Within r2SCAN shifted to the HSE06 gap, AcCdIO₆ [P312] is found to have an onset of direct absorption at 1 per μm of 4.72 eV, a calculated onset above band gap of 0.85 eV, an onset of direct absorption at 10 per μm of 5.39 eV, a direct absorption at 589 nm of 0.00 per μm and an efficiency of an ideal solar cell 0.5 μm thick by direct absorption of 0.0 %.